Simulation summary

1. TlBiGe2Te6 (R3): r2SCAN+rVV10 magnetic moment 0.00 μB/atom
2. monoclinic ScFeF$_{5}$ (C2/c, monoclinic): r2SCAN+U magnetic moment 0.00 μB/atom
3. tetragonal RaTlO$_{3}$ (I4/mcm, tetragonal): r2SCAN magnetic moment 0.00 μB/atom
4. rhombohedral V$_{6}$SnO$_{12}$ (R$\bar{3}$, rhombohedral): r2SCAN (remark: the magnetic order is undecided) magnetic moment 0.53 μB/atom
5. MgCo2 (Fd-3m): r2SCAN magnetic moment 1.06 μB/atom
6. orthorhombic AlAgK$_{2}$As$_{2}$ (Ibam, orthorhombic): HSE06 magnetic moment 0.00 μB/atom
7. tetragonal BiPb (P4/nmm, tetragonal): optB86b-vdW magnetic moment 0.00 μB/atom
8. orthorhombic Au$_{2}$Cs (Pmma, orthorhombic): r2SCAN+rVV10 magnetic moment 0.00 μB/atom
9. orthorhombic Bi$_{2}$O$_{3}$ (Cmc2$_{1}$, orthorhombic): HSE06 magnetic moment 0.00 μB/atom
10. CoNi (I41/amd): r2SCAN magnetic moment 1.27 μB/atom [observed: Co0.5Ni0.5 (alloy, Fm-3m): saturation moment per atom = 1.14 μB]
11. tetragonal W$_{7}$TiC (P4/mmm, tetragonal): r2SCAN magnetic moment 0.00 μB/atom
12. rhombohedral Pt$_{3}$Te$_{2}$ (R$\bar{3}$m, rhombohedral): r2SCAN+D4 magnetic moment 0.00 μB/atom
13. zeta-Ta$_{4}$C$_{3}$ (R$\bar{3}$m, rhombohedral): PBEsol magnetic moment 0.00 μB/atom
14. cubic TaAlBa$_{2}$O$_{6}$ (Fm$\bar{3}$m, cubic): HSE06 magnetic moment 0.00 μB/atom
15. rhombohedral Pd$_{3}$Co$_{2}$ (R$\bar{3}$m, rhombohedral): r2SCAN magnetic moment 0.96 μB/atom
16. tetragonal Zr$_{3}$ThO$_{8}$ (P$\bar{4}$2m, tetragonal): r2SCAN magnetic moment 0.00 μB/atom